Calculated properties

MACE-MPA-0 (machine-learned potential) predicts that monoclinic Hf2 P6 Sc3 Zr1 (C2/m) has an E_f of -1.43 eV per atom.
SOGGA predicts that rhombohedral Al1 K1 S2 (R-3m) has a cell volume per atom of 20.0 Å3/atom.
GGA-PBEsol predicts that In2GaAlSb4 (Pm) (remark: without LO-TO splitting) has a top zone-centre optical mode of 303 1/cm.
GGA-PBEsol gives rhombohedral Cs3 Cu1 Rb2 Sb2 (R-3m) (strained +1.5% in shear between [0001] and [11-20]) a total (electronic + ionic) dielectric constant of 14.7.
optB88-vdW+SOC predicts that Rh3PtGa2 (P-3m1) has a DOS near EF (about ±0.2 eV) of 0.571 states/eV per atom.
HISS predicts that orthorhombic Cu2 Pt1 Rh1 (Cmmm) has a cell volume per atom of 13.2 Å3/atom.
GGA-PBEsol gives tetragonal Al4 As1 Bi2 Sb1 (I-4) (remark: without LO-TO splitting) a top zone-centre optical mode of 336 1/cm.
LDA gives cubic Hf1 In3 N4 (Pm-3m) a DOS near EF (about ±0.4 eV) of 0.242 states/eV per atom, a maximum zone-centre phonon frequency ω_max of the modelled cell of 485.8 1/cm and a ΔE_mix vs. Fm-3m HfN and Fm-3m InN of 160.3 meV per atom.